DFT results

Ba$_2$MgAl$_3$Ge$_4$ (space group #21), Cd substitutional on Al (5-fold site), 1-in-9 replacement; PET-OMAD-S (machine-learned potential); substitution energy: 0.07 eV
Bi$_2$Se$_2$Te (space group #160), ultrathin sheet, 2 layers thick; HLE17 (remark: doubtful); ionization energy: 6.20 eV
Mg$_3$Nb$_6$O$_{11}$ (space group #164), Al substitutional on Mg (6-fold site), 1-in-6 replacement; PET-OMAD-S+D3(BJ) (machine-learned potential); substitution energy: 0.15 eV
MnPd$_5$Bi (space group #123), neutral Pd vacancy (10-fold site), 28-atom supercell, referenced to the pure elements; PET-OMat-S (machine-learned potential); defect formation energy: 1.11 eV
HgZnO$_2$ (space group #166), (11$\bar{2}$0)-oriented surface, film thickness 6.4 Å; r²SCAN; surface energy: 0.47 J/m2
Mg$_2$GaPN$_4$ (space group #31); PBEsol; bulk modulus: 164 GPa
Na$_2$CS$_3$ (space group #15), Zn substitutional on Na, 1-in-12 replacement; PET-OMAD-S+D3(BJ) (machine-learned potential); substitution energy: 1.47 eV
BaAgGaGe$_2$ (space group #119); PET-MAD-S 1.6 (machine-learned potential); shear modulus (Hill average): 25.42 GPa; Young's modulus (Hill average): 66.11 GPa; elastic constant C11: 82.98 GPa; elastic constant C12: 37.04 GPa; elastic constant C13: 45.12 GPa; elastic constant C33: 75.82 GPa